formula & symmetry & functional & remark & result \\
\hline
monoclinic U$_{2}$Os$_{3}$Si$_{5}$ & C2/c & r2SCAN meta-GGA & - & resistivity times mean free path along worst axis 90.7 ×10⁻¹⁶ Ω m² \\
orthorhombic TlNiO$_{3}$ & Pnma & r2SCAN meta-GGA & - & Curie temperature 377 K; mean field temperature 589 K; Curie Weiss temperature 589 K; magnon bandwidth 747 meV \\
CsTmSiS4 & P212121 & r²SCAN+rVV10 & - & bulk over shear modulus 1.92; longitudinal sound speed 3.48 km/s; transverse sound speed 1.93 km/s; mean sound speed 2.15 km/s; Debye temperature 216 K; minimum lattice thermal conductivity 0.47 W/(m K) \\
cubic NbMnRuZn & F$\bar{4}$3m & r2SCAN meta-GGA & - & plasma frequency 2.64 eV; rms Fermi velocity 2.57 ×10⁵ m/s; resistivity times mean free path 18.9 ×10⁻¹⁶ Ω m² \\
trigonal HgNp$_{2}$Br$_{6}$ & P$\bar{3}$1m & r²SCAN+rVV10 & - & electron density of states mass 40 m_e; effective density of conduction states at 300 K 6.5e+21 per cm³; distance to the next conduction band of its spin 0.00 eV; hole mass 13 m_e; hole density of states mass 11 m_e; effective density of valence states at 300 K 9.4e+20 per cm³ \\
orthorhombic La$_{4}$N$_{2}$S$_{3}$ & Pnnm & r2SCAN meta-GGA & - & bulk modulus 58 GPa \\
trigonal CaPdAsO$_{6}$ & P312 & HSE06 hybrid DFT & - & calculated band gap 0.00 eV \\
Ca6Ag5 & Immm & r2SCAN meta-GGA & - & resistivity times mean free path along worst axis 18.2 ×10⁻¹⁶ Ω m² \\
NiGeTe & Pmn21 & r2SCAN meta-GGA & - & elastic constant (C11) 148 GPa; elastic constant (C12) 90.3 GPa; elastic constant (C13) 38.0 GPa; elastic constant (C22) 131 GPa; elastic constant (C23) 60.7 GPa; elastic constant (C33) 214 GPa \\
monoclinic Sr$_{5}$CrN$_{5}$ & C2/m & r2SCAN meta-GGA & - & hole mass (at 3° from a) 0.84 m_e; hole mass (along b) 1.0 m_e; hole mass (at 3° from the normal to the ab plane) 6.5 m_e \\
HoPd2Ge2 & I4/mmm & r2SCAN meta-GGA & - & field gradient Vzz (Pd) 1.89 ×10²¹ V/m²; field gradient's asymmetry (Pd) 0.00; quadrupole coupling size (Pd) 30.2 MHz; highest NQR line (Pd) 9.07 MHz; field gradient Vzz (Ge) 4.01 ×10²¹ V/m²; field gradient's asymmetry (Ge) 0.00 \\
orthorhombic Nd$_{2}$Al$_{3}$Ge$_{4}$ & Cmce & r2SCAN meta-GGA & - & volume 20.1 Å³ per atom \\
tetragonal HfZrPdAg & P4mm & r2SCAN meta-GGA & - & width of hyperbolic range 0.00 eV; mean interband ε2 from 800 to 2500 nm 28 \\
cubic Sc$_{2}$CoRu & Fm$\bar{3}$m & r2SCAN meta-GGA & metallic, and in good metals electrons carry most of the heat & electronic thermal conductivity by Wiedemann Franz at 300 K 140 W/(m K); bulk over shear modulus 1.91; longitudinal sound speed 5.50 km/s; transverse sound speed 3.05 km/s; mean sound speed 3.40 km/s; Debye temperature 402 K; minimum lattice thermal conductivity 1.0 W/(m K) \\
monoclinic V$_{3}$W$_{6}$Mo$_{2}$ & C2/m & r2SCAN meta-GGA & - & elastic constant (C11) 425 GPa; elastic constant (C12) 196 GPa; elastic constant (C13) 214 GPa; elastic constant (C22) 431 GPa; elastic constant (C23) 207 GPa; elastic constant (C33) 423 GPa \\
monoclinic CaPb$_{2}$UO$_{6}$ & P2$_{1}$/c & r2SCAN meta-GGA & - & volume 15.7 Å³ per atom \\
orthorhombic Ca$_{3}$Ru$_{2}$Ga$_{9}$ & Immm & r2SCAN meta-GGA & - & nearest neighbours (Ga–Ga) 2.53 Å; nearest neighbours (Ru–Ga) 2.61 Å; nearest neighbours (Ca–Ru) 3.05 Å; nearest neighbours (Ca–Ga) 3.08 Å \\
tetragonal LiThAlSi$_{2}$ & I$\bar{4}$m2 & r2SCAN meta-GGA & - & permittivity at 633 nm (ε1) -8.9; permittivity at 633 nm (ε2) 23 \\
orthorhombic Sr$_{2}$NiCuGe$_{4}$ & Amm2 & r2SCAN meta-GGA & - & mean Bader charge (Sr) 1.37 e; mean Bader charge (Ni) -0.41 e; mean Bader charge (Cu) -0.30 e; mean Bader charge (Ge) -0.51 e \\
rhombohedral Sc$_{2}$CO & R$\bar{3}$m & r2SCAN meta-GGA & - & colour CIELAB (L*) 65; colour CIELAB (a*) -3; colour CIELAB (b*) 1; colour CIELAB (C*) 3 \\
tetragonal Sc$_{2}$MgAl & P4/mmm & r2SCAN meta-GGA & - & nearest neighbours (Sc–Al) 2.96 Å; nearest neighbours (Mg–Mg) 3.16 Å \\
orthorhombic Tl$_{2}$BaThBr$_{8}$ & Pmmm & r²SCAN+rVV10 & - & electrons per atom (filled shells, Th 5f) 0.6; band centre from the valence band top (filled shells, Th 5f) -1.73 eV; electrons per atom (filled shells, Br 4p) 5.4; band centre from the valence band top (filled shells, Br 4p) -1.92 eV \\
tetragonal LaSnSb$_{2}$ & P4/mmm & r²SCAN+rVV10 & - & states at the Fermi level 0.57 per eV per atom \\
rhombohedral Na$_{6}$CoBr$_{6}$Cl$_{2}$ & R$\bar{3}$m & r²SCAN+U+rVV10 & - & electron density of states mass 18 m_e; effective density of conduction states at 300 K 1.8e+21 per cm³; distance to the next conduction band of its spin 0.42 eV; hole mass 2.6 m_e; hole density of states mass 3.2 m_e; effective density of valence states at 300 K 1.5e+20 per cm³ \\